- MnAs (manganese arsenide) [#194], initialized in the P63/mmc phase: DFT-PBEsol density 7.274 g/cm³, mean distance to the nearest neighbour 2.461 Å, lattice constant a 3.578 Å, lattice constant c 5.346 Å, shortest distance from Mn to another atom 2.461 Å [measured: density = 6.18 g/cm³, a = 3.72, c = 5.7 Å (NiAs type)]
- NbCs3O8 [#121]: DFT-PBEsol mean electron effective mass 2.02 electron masses
- Tb3Fe2Si3 [Cmcm]: DFT-PBE formation energy -0.65 eV per atom
- ReTaW2S8 [#187]: PBE+D3(BJ) net magnetic moment 0.05 μB per atom
- ordered Hf0.5Zr0.5N [#187], under uniaxial strain of +1.6% in the [1-100] direction, other dimensions fixed: DFT-PBEsol theoretical band gap 0.00 eV
- SnSrN2 [#129], P = 20 GPa: revTPSS volume 14.6 Å³ per atom
- IrSeTe [#31]: DFT-PBE density of states within about 0.2 eV of the Fermi level 0.821 states/eV per atom
- ReWS4 [#187]: r2SCAN+D3(BJ) formation energy -0.70 eV per atom
- ordered Sn0.375Si0.125Ge0.5 [#156], (11-20) biaxial strain, ε = -2.4%: DFT-PBEsol energy relative to the unstrained cell 12.34 meV/atom, mean in-plane stress, positive in tension -2.670 GPa
- HfZrSi2Se8 [C222]: DFT-r2SCAN volume 26.4 Å³ per atom
- Nb2CoCuSn2 [P3m1]: DFT-PBE density of states within about 0.2 eV of the Fermi level 0.835 states/eV per atom
- NbGaSe4 [#10]: LDA (VWN) theoretical band gap 0.00 eV